Simulation summary

Ag₂HgGeS₄ (Pc), neutral missing S atom (V(S))
functional: r2SCAN
change of the net moment by a vacancy: 0.00 μB

Pr3Pd6Sb5 (Pmmn), neutral Sb vacancy
functional: r2SCAN
remark: 4f moments left out
change of the net moment by a vacancy: 0.00 μB

BaAg2O2 (I41/amd), neutral O vacancy
functional: HSE06
change of the net moment by a vacancy: 0.00 μB

HfGe2O6 (C2/c), neutral O vacancy
functional: r2SCAN
change of the net moment by a vacancy: 0.00 μB

BaCu2Se2 (Pnma), neutral Cu vacancy
functional: r2SCAN
change of the net moment by a vacancy: 0.00 μB

In3AsSe3 (R3m), neutral Se vacancy
functional: r²SCANh
change of the net moment by a vacancy: 0.00 μB

V₂Ru₃Si (Cmmm), neutral missing vanadium atom (Va(V))
functional: r2SCAN
change of the net moment by a vacancy: -3.68 μB

Ba₃Pt₂Zn (Pnma), neutral missing Pt atom (V(Pt))
functional: r2SCAN
change of the net moment by a vacancy: 0.00 μB

ZrGe₂O₆ (P3̄1m), neutral missing O atom (V(O))
functional: r2SCAN
change of the net moment by a vacancy: 0.00 μB

BaPb₂(SO₄)₃ (P1), neutral missing O atom (V(O))
functional: r2SCAN
change of the net moment by a vacancy: 0.00 μB

GaTi₄N₃ (P6₃/mmc), neutral missing N atom (V(N))
functional: r2SCAN
change of the net moment by a vacancy: 0.00 μB

As2TeSe2 (P21/c), neutral Se vacancy
functional: r²SCAN+rVV10
change of the net moment by a vacancy: 0.00 μB

NaTa₃O₈ (Ibam), neutral missing O atom (V(O))
functional: r2SCAN
change of the net moment by a vacancy: 0.00 μB

TlGd2CuSe4 (Cmcm), neutral Se vacancy
functional: r²SCAN+rVV10
change of the net moment by a vacancy: 0.00 μB

Sr₅V₃O₁₃ (P6₃/m), neutral missing vanadium atom (Va(V))
functional: r2SCAN
change of the net moment by a vacancy: 1 μB

Ca₂HfO₄ (Pbca), neutral missing Ca atom (V(Ca))
functional: r2SCAN
change of the net moment by a vacancy: 2 μB

CdGa₄Sb₄S (R3m), neutral missing S atom (V(S))
functional: r²SCAN+rVV10
change of the net moment by a vacancy: 0.00 μB

TmNiSi₂ (Cmcm), neutral missing Ni atom (V(Ni))
functional: r2SCAN
remark: 4f moments left out
change of the net moment by a vacancy: 0.00 μB

Sr₁₄Sn₃As₁₂ (R3), neutral missing Sr atom (V(Sr))
functional: r2SCAN
change of the net moment by a vacancy: 0.00 μB

YCo₃Ni₂ (P6/mmm), neutral missing Co atom (V(Co))
functional: r2SCAN
change of the net moment by a vacancy: -1.39 μB

La₂InTe (R3̄m), neutral missing In atom (V(In))
functional: r²SCAN+rVV10
change of the net moment by a vacancy: 0.00 μB

CdIn4As4Se (R3m), neutral Se vacancy
functional: r2SCAN
change of the net moment by a vacancy: 0.00 μB

CuPtS₂ (C2/m), neutral missing Cu atom (V(Cu))
functional: r2SCAN
change of the net moment by a vacancy: 0.00 μB

Pt2CrTaO8 (Immm), neutral O vacancy
functional: r²SCAN+U
change of the net moment by a vacancy: 0.00 μB

Ba3SrO4 (Pm-3m), neutral O vacancy
functional: r2SCAN
change of the net moment by a vacancy: 1.04 μB

Y₃GaTe₂ (C2/m), neutral missing Te atom (V(Te))
functional: r²SCAN+rVV10
change of the net moment by a vacancy: 0.00 μB

LuYO2(O2) (Cm), neutral Y vacancy
functional: r2SCAN
change of the net moment by a vacancy: 3 μB

Ba2MnTe3 (Pnma), neutral Te vacancy
functional: r²SCAN+rVV10
change of the net moment by a vacancy: 0.00 μB

MgFe₂O(PO₄)₂ (Pnma), neutral missing O atom (V(O))
functional: r²SCAN+U
change of the net moment by a vacancy: 2 μB

Sr4V3O10 (I4/mmm), neutral O vacancy
functional: r2SCAN
change of the net moment by a vacancy: 2.03 μB

InAsTe₃ (P2₁/m), neutral missing Te atom (V(Te))
functional: r²SCAN+rVV10
change of the net moment by a vacancy: 0.00 μB

ScRuGa₃ (Pm3̄m), neutral missing Ga atom (V(Ga))
functional: r2SCAN
change of the net moment by a vacancy: 0.00 μB